| compound | symmetry | functional | remark | total magnetic moment per atom [μB/atom] |
|---|---|---|---|---|
| cubic LiMoO2 | Fd-3m | r²SCAN+U | - | 0.00 |
| orthorhombic ScPtAl | Pnma | HSEsol | - | 0.00 |
| orthorhombic NbMo2Ga2B4 | Immm | r2SCAN | - | 0.00 |
| monoclinic Rb2K2Bi2Si2O7(CO3)2 | C2 | r2SCAN | - | 0.00 |
| monoclinic Zn4GeS6 | Cc | HSE06 | - | 0.00 |
| rhombohedral Ca3WO6 (tricalcium tungstate) | R3 | r²SCAN+U | - | 0.00 |
| triclinic La6Mg5Be7P6N24 | P1 | HSE06 | - | 0.00 |
| monoclinic RhPt5Ge2 | Cm | LDA | - | 0.00 |
| orthorhombic B2AsP | Cmmm | r2SCAN | - | 0.00 |
| orthorhombic NaBeN | Cmce | r2SCAN | - | 0.00 |
| tetragonal NiPt8 | I4/mmm | r2SCAN | - | 0.32 |
| orthorhombic KPtBi | Cmcm | r²SCAN+rVV10 | - | 0.00 |
| monoclinic Na2MgTi(PO4)2(SO4) | Cc | r²SCAN+rVV10 | - | 0.00 |
| hexagonal W4Co15 | P6_3/m | r2SCAN | - | 0.58 |
| NaScSnN2 | P63mc | r²SCAN+rVV10 | - | 0.00 |
| hexagonal Sr6RhCu5As6 | P-62m | HSE06 | - | 0.00 |
| hexagonal Sc3B5Sb | P-6m2 | r2SCAN | - | 0.00 |
| monoclinic Ca8Y2Ni16GeSi3 | P2_1/c | r2SCAN | - | 0.00 |
| orthorhombic indium vanadate | - | r²SCAN+U | - | 0.00 |
| CoSn3 | Cmce | r2SCAN | - | 0.00 |
| rhombohedral RbTiO2 | R-3m | r2SCAN | the magnetic order is undecided | 0.00 |
| trigonal Ca6Bi2S9 | P-3m1 | r²SCAN+rVV10 | - | 0.00 |
| hexagonal Mg2BN2Br | P-6m2 | r²SCAN+rVV10 | - | 0.00 |
| Al2TeO6 | P42/mnm | r²SCAN+rVV10 | - | 0.00 |